Computed values

O at a vacancy trap site in platinum (Fm-3m, no. 225) (equilibrated vacancies, P_O2 = 1 bar, provided no compound phase forms) was studied in r2SCAN+rVV10 on rescaled r2SCAN geometries (remark: not checked against measurements; run without spin, though r2SCAN would give the crystal moments), where its base-10 logarithm of the solid solubility of oxygen at 100 °C in atoms per matrix atom equals -19.1, its base-10 logarithm of the solid solubility of oxygen at 400 °C in atoms per matrix atom equals -12.3 and its base-10 logarithm of the solid solubility of oxygen at 800 °C in atoms per matrix atom equals -9.1.

An O interstitial defect in cobalt (P63/mmc, no. 194) (ferromagnetic, H2O and H2 partial pressures of 1 bar each, assuming no compound formation) was studied in r2SCAN on rescaled RPBE geometries (remark: the same calculation in RPBE missed its lab check on heats of solution; this functional tends to overestimate metals' moments), where its base-10 logarithm of the solid solubility of oxygen at 100 °C in atoms per matrix atom equals -28.6, its base-10 logarithm of the solid solubility of oxygen at 400 °C in atoms per matrix atom equals -16.8 and its base-10 logarithm of the solid solubility of oxygen at 800 °C in atoms per matrix atom equals -11.2.